DFT results

Crystal & Space group & Case & Theory & Remark & Result \\
\hline
Cd1 Cs1 Te3 Tm1 & Cmcm & (0 2 1) face, half a layer of Tm termination above Te, from the bulk band edges & r2SCAN+rVV10 & 4f levels left out & ionization energy 4.08 eV \\
Mn3Co4Ge & I4/mmm & (101) surface, ending in half a plane of Ge over Co & r²SCAN & - & workfunction 4.47 eV \\
Al1 Cu4 Ga3 Se8 & P1 & (0 0 1) face, Cu termination above Se, Cu, Se, Ga, Se, Ga, Se, Cu, Se, Cu, Se and Al, from the bulk band edges & r²SCAN & - & ionization energy 5.04 eV \\
M'-YTaO4 & - & (0 1 0) face, 2 O termination above Y, from the bulk band edges & HSE & - & ionization energy 8.67 eV \\
Ti0.9V0.1O2 & Pnma & randomly substituted solid solution & HSE & - & calculated VBM–CBM gap 2.91 eV \\
Ge-I & - & In–In defect pair (In_Ge–In_Ge) & r²SCAN & - & minimum computed energy of the pair at 4.01 Å relative to the pair at its shortest separation (total charge -2) -0.45 eV; minimum computed energy of the pair at 4.71 Å relative to the pair at its shortest separation (total charge -2) -0.57 eV; minimum computed energy of the pair at 5.68 Å relative to the pair at its shortest separation (total charge -2) -0.56 eV \\
Rh2 Se4 Zn1 & Fd-3m & F substitutional on Se, under the most favorable growth conditions for the defect & r2SCAN with HSE06 band edges & further charges may be stable & E_form (E_F at midgap) 1.54 eV \\
O11 P2 W2 & Pnma & Cu at an interstitial site, under the most favorable growth conditions for the defect & r2SCAN with HSE06 band edges & further charges may be stable & E_form (E_F at midgap) -1.08 eV \\
KCaBr3 & Pnma & (001) surface, ending in 2 Br over Br & r2SCAN+rVV10 & - & surface energy γ 0.36 J m-2 \\
SiSe1.5S0.5 & Ibam & randomly substituted solid solution & r2SCAN+rVV10 & - & formation energy per atom -0.55 eV/atom \\
1T-ZrS2 & P-3m1 & Ta substitutional on Zr & r2SCAN+rVV10 with HSE06 band edges & - & zero-phonon line for hole capture in charge state 0 1.38 eV; reorganisation energy λ for hole capture by a centre of charge 0 0.19 eV; peak emission energy E_em for hole capture at charge 0 (if radiative) 1.18 eV; full width at half maximum of the emission band at room temperature for hole capture at charge 0 0.24 eV \\
BaRe2O8·H2O & P-1 & (0 1 0) face, half a layer of O2H4 termination above O, from the bulk band edges & HSE & - & EA 3.38 eV \\
Ga1 In1 O4 Zn1 & P2/m & H–H defect pair (H_i–H_i), alloy with ordered site occupancy & HSE & at or just beyond a band edge in HSE06 & (0/2+) defect level above the top of the valence band 3.05 eV; (0/2+) defect level below the bottom of the conduction band -0.07 eV \\
Al21 Pd8 & I41/a & (1 1 0) face, 2 Al (out of 3 Al) termination above Pd & r²SCAN & - & workfunction 4.43 eV \\
beta-MgMoO4 & C2/m & O vacancy defect, crystallographic position 8j, x/a = 0.14, y/b = 0.36, z/c = 0.61 & r2SCAN with HSE06 band edges & - & (+/2+) defect level above the top of the valence band 2.81 eV; (+/2+) defect level below the bottom of the conduction band 2.39 eV; (0/+) defect level above the top of the valence band 3.47 eV; (0/+) defect level below the bottom of the conduction band 1.72 eV \\
O5 V2 & Cc & Cl substitutional on O, 4a site (0.52, 0.16, 0.02), most favorable growth conditions for the defect & r2SCAN with HSE06 band edges & - & E_form (E_F at midgap) 0.47 eV \\
Ca2 Ir2 Si1 & C2/c & (0 0 1) face, Ca termination above Ir & r²SCAN & - & workfunction 2.47 eV \\
Cr1 Cu2 Ga1 O4 & P-3m1 & (10-10) face, CuO2 termination above GaCr & r2SCAN+U & - & surface energy γ 1.07 J m-2 \\
kesterite Cu2ZnGeTe4 & - & Gd substitutional on Cu, Wyckoff 2c, x = 0, y = 0.5, z = 0.25 & r2SCAN+rVV10 with HSE06 band edges & further charges may be stable; 4f levels left out & (0/2+) defect level above the top of the valence band 0.12 eV; (0/2+) defect level below the bottom of the conduction band 0.43 eV \\
Ti1 W1 & Fd-3m & (1 1 0) face, Ti1 W1 termination above Ti1 W1 & r²SCAN & - & outward displacement of the outermost Ti atoms relative to the slab centre 0.06 angstrom; outward displacement of the outermost W atoms relative to the slab centre -0.20 angstrom \\
Rb2PtAs2 & Cmcm & (010) surface, ending in Rb over 2 As & r2SCAN+rVV10 & The ionisation energy lies outside the usual range, so it may be wrong & surface energy γ 0.32 J m-2 \\
Lu6 O12 W1 & R-3 & Lu_W + W_Lu antisite pair, charge: 0 & r²SCAN & - & antisite pair formation energy (nearby sites) 1.87 eV \\
ferroelectric LiNbO3 & R3c & Cl substitutional on O & r2SCAN with HSE06 band edges & further charges may be stable & unpaired electron number in the q = +1 state 0.00; unpaired electron number in the q = 0 state 1 \\
CaP4O11 & P21/c & (001) surface, ending in half a plane of O over half a plane of O and 2 O & r²SCAN & - & surface energy γ 0.66 J m-2 \\